DFT results

At the DFT (PBEsol) level, Ti5Cd2C3 [No. 166] shows an E_form of -0.68 eV/atom.
At the r2SCAN+U level, CrMoO3 [No. 148] shows an E_form of -2.15 eV/atom.
According to HSE06 hybrid DFT, MgMnV(BO3)2 [No. 34] has a calculated Eg (direct) of 3.49 eV.
At the r2SCAN meta-GGA level, La3TaV2O12 [C2/c] shows a bulk elastic modulus of 121 GPa.
At the r2SCAN+rVV10 level, MgCd3Te4 [No. 38] shows a shear elastic modulus of 13 GPa and an elastic modulus (E) of 36 GPa.
At the optB86b-vdW level, Ge3Te4 [No. 166] shows a cell volume per atom of 27.4 Å³ per atom.
At the r2SCAN+rVV10 level, HfSBr [R3m] shows a shear elastic modulus of 22 GPa and an elastic modulus (E) of 57 GPa.
At the HSE06 hybrid DFT level, Pt2TiO6 [No. 162] (temperature: 300) shows a phonon thermal conductivity in the direction of highest conductivity at room temperature from HSE06 Boltzmann transport calculations of 27.58 W/(m K), an average lattice thermal conductivity without isotope scattering at room temperature from the Boltzmann transport equation using HSE06 of 24.52 W/(m K), a fractional four-phonon scattering rate Γ4/Γ_tot of heat-carrying phonons at room temperature from the HSE06 Boltzmann transport equation (BTE) of 3.5 %, a phonon mean free path at which the normalized cumulative κL reaches 0.5 (BTE with HSE06, T = 300 K) of 48.7 nm, a HSE06 lattice thermal conductivity in the a direction at room temperature from the phonon BTE of 27.58 W/(m K) and a b-axis lattice thermal conductivity at room temperature (HSE06, phonon BTE) of 27.58 W/(m K).
At the r2SCAN+U level, Ni2(AsO4)Cl [No. 141] shows a largest local moment of 1.67 μ_B, a saturation magnetisation μ_0M_s of 0.00 T and an energy of the lowest non-ferromagnetic order relative to the ferromagnetic state of -17 meV per magnetic atom.
At the r2SCAN meta-GGA level, Na2NiBeGa4As3 [R3m] shows an E_form of -0.33 eV/atom.
According to r2SCAN+U, TlCuO2 [R-3m] has an E_form of -0.73 eV/atom.
According to r2SCAN with the coupling to phonons, Pd2Ga3Ge [No. 115] (spin-orbit: if heavy) has a Sommerfeld coefficient γ (r2SCAN, SOC-corrected where applicable) of 7.78 mJ/(mol K²).
At the DFT (PBEsol) level, Zr2Ge [No. 139] shows a net magnetization of 0.00 μ_B/atom.
At the r2SCAN+U level, Sr3WO6 [No. 15] shows a net magnetization of 0.00 μ_B/atom.
According to DFT (PBEsol), CoGe [P-62m] has a ρ(300 K) for 8 nm × 8 nm wire of 4.0 μΩ·cm.
According to r2SCAN+rVV10, the (101) surface of SOF2 [No. 31] (remark: may be polar) has an E_surf of 0.21 J/m².
At the r2SCAN meta-GGA level, AlP [No. 136] shows an E_form of -0.67 eV/atom. In experiments on AlP (F-43m), the formation enthalpy is -166.5 kJ/mol (single crystal, 298 K).
According to r2SCAN meta-GGA, MnSn4 [No. 229] has a cell volume per atom of 25.9 Å³ per atom.
According to r2SCAN with independent particles and HSE06's gap, where absorption reaches 1 per μm, GaO [No. 58] has a photon energy at which the absorption coefficient reaches 1 μm⁻¹ of 3.03 eV.
According to r2SCAN+rVV10, WTeSe [No. 164] (temperature: 300) has a lattice thermal conductivity along the most conductive direction at room temperature (dispersion-corrected r2SCAN) of 36.3 W/(m K), an isotropic average of the lattice thermal conductivity tensor at room temperature without isotopic disorder (phonon Boltzmann equation, r2SCAN meta-GGA) of 25.98 W/(m K), a four-phonon scattering fraction for heat-carrying modes at room temperature from the Boltzmann transport equation with r2SCAN of 3.0 %, a Λ50 at room temperature (phonon BTE, r2SCAN) of 115.6 nm, an aa component of the lattice thermal conductivity tensor at room temperature (BTE with r2SCAN force constants) of 36.31 W/(m K) and a κph(300 K) parallel to b from the Peierls–Boltzmann equation at the r²SCAN level of 36.31 W/(m K).
At the HSE06 hybrid DFT level, MgZn2S3 [No. 119] shows a calculated bandgap of 3.71 eV.
At the r2SCAN meta-GGA level, Ga2Al2SnO8 [C2/m] shows a static εr of 8.8.
At the r2SCAN meta-GGA level, Ag2In4Se7 [No. 5] shows a cell volume per atom of 28.6 Å³ per atom.
According to r2SCAN+U, Mg6CoO8 [No. 225] has a shear elastic modulus of 114 GPa and an elastic modulus (E) of 274 GPa.